Calculated properties

crystal  system  functional  remark  ¹⁷O quadrupole coupling constant (C_Q) [MHz]  EFG asymmetry parameter η
InGaZnO₄ in the amorphous phase  O atom (bonded to 2 In, 1 Ga and 1 Zn; 2.99 Å from the defect) at an O vacancy holding two H (charge +2; as one H on metal and a hydroxyl; the missing O was bonded to 3 In and 1 Zn; nearest metals Zn at 1.7 Å, In at 2.2 Å, In at 2.3 Å, In at 2.5 Å and Zn at 3.0 Å)  r2SCAN  such values missed their lab check; a learned potential made the glass  3.01  0.20